GaRhIr$_{5}$Mo in Pmmm | vdW-DF-cx (remark: doubtful: it includes the strain energy of another functional's geometry) | ΔH$_{mix}$ relative to MoRh$_{6}$Ga (P4/mmm) and MoIr$_{6}$Ga (P4/mmm): -6.958 meV/atom